Computed values

compound; space group; case; method; remark; result
the gas-phase ion-pair formation e⁻ + SiF3(NMe2) → SiF3⁻ + NMe2⁺ + e⁻; -; -; CCSD(T)//ωB97X-D3(BJ); "not checked against measurements; a ground state's spin is unsure; the ion is taken intact, though it has a lower isomer"; thermochemical threshold energy at 0 K 11.16 eV
*SiF4 → *SiF3 + *F on Mo3Si(110) (Si-terminated); -; -; harmonic transition-state theory on RPBE//rev-vdW-DF2; the reactant is unbound in this method, so this means little; "log10 of the forward rate constant in s⁻¹ (200 °C) 0.7; log10 of the forward rate constant in s⁻¹ (300 °C) 2.6; log10 of the forward rate constant in s⁻¹ (400 °C) 4.0"
the reaction H2* → 2 H* on Mo(110) precovered with 2.7 CH2CHCH2 per nm²; -; 1.12 nm² cell; r²SCAN+rVV10//rev-vdW-DF2; the same calculation in rev-vdW-DF2 missed its lab check on clean surfaces' barriers; "activation barrier from the adsorbed reactant 0.00 eV; reverse activation barrier from the separately adsorbed products 1.12 eV; energy of the transition state relative to the gas-phase reactant -0.53 eV; energy of the transition state less that on the clean surface, both relative to the gas -0.08 eV"
a-In-Zn-O (cation ratio In:Zn = 1:1); -; "Zn atom (bonded to 3 O and 1 H; to 5 O without the defect; 1.76 Å from the defect) at an O vacancy holding one H (charge +1; as H on metal; the missing O was bonded to 1 In and 3 Zn; nearest metals Zn at 1.9 Å, Zn at 2.0 Å, Zn at 2.1 Å, Zn at 2.7 Å and In at 3.0 Å)"; r2SCAN meta-GGA; "such values missed their lab check; a learned potential made the glass; includes a lasting rearrangement of the glass"; "quadrupole coupling C_Q of ⁶⁷Zn 16.8 MHz; field-gradient asymmetry η 0.32"
aqueous cleavage of the Si-Si bond of Si(OSiH3)3-SiH3 (a cluster model of silicon under its native oxide) by F⁻; -; 3 added explicit waters, c(etchant) = 1 mol/L, along the associative path; r²SCAN-D4/SMD//B3LYP-D4; "this method missed its lab check; in ωB97M-V/SMD it lies below a neighboring minimum, so is no barrier from that side"; Gibbs energy of the first transition state relative to the separated reactants (Si-F forms, 25 °C) 37.0 kJ/mol
interstitial O at the coincidence interface of RuAl(110) with Ti(0001); -; most stable interstitial site, one solute atom per 1.26 nm², matched at 10:18 surface cells, rotated by 5.3°, Ti strained by -2.2% and -4.2%; r2SCAN meta-GGA; "not checked against measurements; an idealized interface, with no sites tried inside the Ti; a lower, rearranged form isn't counted"; segregation energy from an interstitial site in bulk RuAl (negative if bound) -3.54 eV
tetragonal (P42/nmc) Hf0.5Zr0.5O2 with Lu on 12.5% of the cation sites and compensating vacancies on 3.12% of the O sites; -; stress-free, one quasi-random Hf14Zr14Lu4O62 cell; r²SCAN+rVV10; this method missed its lab check; energy relative to the polar Pca21 phase -8.9 meV per formula unit
cubic platinum dialuminide (PtAl2); No. 225; Cl at an interstitial site (Cl_i); RPBE + defect scattering theory; "not checked against measurements; a host atom left its site as it relaxed"; residual resistivity in the dilute limit 13.4 μΩ cm per at.%
CH2FCH2F⁺ → H⁺ + CH2FCHF in the gas phase; -; parent molecule: 1,2-difluoroethane; ωB97M-V//ωB97X-D3(BJ); not checked against measurements; dissociation energy at 0 K 6.38 eV
reaction cyclo[CH2CH2CH2CH2CH2]* → cyclo[CH2CH2CH2CH2CH]* + H* on Si-terminated NiSi2(111); -; -; rev-vdW-DF2; -; "C-H distance in the transition state (breaking bond) 1.51 Å; magnitude of the transition state's imaginary frequency (rigid slab) 1201 cm-1; net Bader charge on the adsorbate in the transition state -0.35 e; zero-point correction to the forward barrier -0.15 eV"
coherent Zn/TiC(100) film-substrate system, with Zn strained to the bare substrate; -; coverage of 1 monolayer; r²SCAN+rVV10; -; "work function 4.71 eV; shortest distance from the first layer to substrate C 2.04 Å; Bader charge per atom of the first layer 0.10 e; magnitude of the top layer's Hirshfeld spin moment per atom 0.00 μB"
EI fragmentation PH2(NCO) + e⁻ → [NCO]⁺ + PH2 + 2e⁻ (gas phase); -; -; r²SCAN-D4//ωB97X-D3(BJ); not checked against measurements; thermochemical threshold energy at 0 K 15.12 eV
gaseous RuF3(OH)⁺; -; doublet, cation of: trifluoro(hydroxo)ruthenium; ωB97X-D3(BJ); -; largest F-Ru-O angle 111 degrees
a-SiO2 with a surface OH coverage of 4.1 per nm²; -; "reaction [C2H5O]* + MoCl5 → Cl* + [C2H5O]MoCl4 at a full inhibitor layer of ethanol (bound by EtOH + OH* → C2H5O* + H2O; 3.4 per nm²), less one molecule per cell,, surface cell area 1.45 nm²"; r²SCAN+rVV10; "one patch of a glass that a learned potential made; the slab has a lower form"; "reacting Mo-O distance at the transition state 2.07 Å; reacting Cl-Si distance at the transition state 2.48 Å; reacting Mo-Cl distance at the transition state 2.45 Å; reacting O-Si distance at the transition state 1.84 Å"
H-free amorphous silicon oxycarbide with 9 at.% C (Si42C10O64 model); -; one HF molecule, lowest-energy interstitial site of one cell, centre 2.59 Å from the nearest pristine host atom, shortest contact with the host H···O 1.68 Å, static configuration; r²SCAN+rVV10; "the glass is a bond-switching model; for the intact gas, which may also react with the glass"; "harmonic wavenumber of the guest with the glass held still (highest mode) 3520 cm-1; harmonic wavenumber of the guest with the glass held still (2nd highest mode) 770 cm-1; harmonic wavenumber of the guest with the glass held still (3rd highest mode) 620 cm-1; harmonic wavenumber of the guest with the glass held still (4th highest mode) 200 cm-1; harmonic wavenumber of the guest with the glass held still (5th highest mode) 120 cm-1; harmonic wavenumber of the guest with the glass held still (6th highest mode) 80 cm-1"
Si,C-codoped wurtzite Al0.75Sc0.25N with 4.17% of the cation sites occupied by Si and 4.17% of the anion sites by C; -; fully relaxed, single Al34Sc12Si2C2N46 SQS; HSE06 hybrid DFT; the same calculation in r2SCAN+rVV10 missed its lab check; "optical permittivity perpendicular to c 4.70; optical permittivity along c 4.93"